First-principles data

r²SCAN+rVV10 gives MgGa2Te4 (P-3m1) a ρ of 5.21 g/cc, an energy above the convex hull of competing phases of 25 meV per atom and an E_coh per atom of 3.10 eV/atom.
r²SCAN gives Bi8NiSi7O28 (P1) a ρ of 6.58 g/cc, an energy above the convex hull of competing phases of 76 meV per atom and an E_coh per atom of 5.14 eV/atom.
r²SCAN gives AuSbS (Pnma) a ρ of 7.37 g/cc, an energy above the convex hull of competing phases of 190 meV per atom, an E_coh per atom of 2.96 eV/atom and a total density of states (TDOS) at EF of 0.06 per eV per atom.
r²SCAN gives Tm3Pd4Ge4 (Immm) a ρ of 10.19 g/cc, an energy above the convex hull of competing phases of -11 meV per atom and a total density of states (TDOS) at EF of 0.55 per eV per atom.